crystal	symmetry	case	theory	remark	result	experimental value
Nb3CN2	P-6m2, #187	neutral C on the N site (C_N), 24-atom cell, from the pure elements	rev-vdW-DF2	doubtful: it includes the strain energy of another functional's geometry	E_form 2.40 eV	-
wurtzite GaP(10-10) slab	-	13.5 Å film	PBE+D3(BJ)	-	E_vac − E_VBM 5.23 eV	GaP (F-43m): ionisation energy 5.86 eV
NaAgCO3	P6_3/mmc, #194	-	PBEsol+D3	doubtful: the cell and its end members may not have kept one structure	mixing energy relative to Na2CO3 and Ag2CO3 in the P63/mmc structure -17.45 meV/atom	-
MoReS4	Pmmn, #59	ultrathin sheet, 4 layers	PBE	-	work function 4.25 eV	-
SnO	Pnma, #62	ultrathin sheet, 2 layers	LDA	-	conduction band minimum below the vacuum level 3.36 eV	SnO (P4/nmm): electron affinity 3.8 eV (printed film about 4 nm thick, UPS)
Ga2Al3P4As	Cm, #8	neutral Ga vacancy (V_Ga) (site 1 of 2), 30-atom cell	PBEsol	doubtful: the moment doesn't fit the electron count, so bands are partly filled on this k-mesh	total magnetization of the cell 1.369 μ_B; highest spin magnetic moment among all atomic sites 0.177 μ_B	-
InSe	R3m	sheet, 3 layers	r²SCAN	-	E_vac − E_VBM 5.75 eV	-
MnTe	P63/mmc	neutral C interstitial, 32-atom cell	PBEsol	not the ground state; doubtful: the result may have an error that comes from the set-up or the analysis	highest spin magnetic moment among all atomic sites 2.934 μ_B	-
Cd2ZnTe3	P3m1, #156	neutral Cd vacancy (V_Cd) (site 1 of 2), 24-atom cell	PBE	doubtful: the moment doesn't fit the electron count, so bands are partly filled on this k-mesh	total magnetization of the cell 0.740 μ_B; highest spin magnetic moment among all atomic sites 0.059 μ_B	-
MgSn3O4	I4mm, #107	-	vdW-DF-C09	-	E_form -1.67 eV atom⁻¹	-
TaMoSSe3	P3m1	neutral H interstitial, 24-atom cell, from the pure elements	SevenNet-l3i5 (machine-learned potential)	doubtful: it includes the strain energy of another functional's geometry	E_form 0.15 eV	-
wurtzite MgTe	P63mc	(11-20) surface, 11.4 Å film	PBE0@PBE	-	conduction band minimum below the vacuum level 2.60 eV	-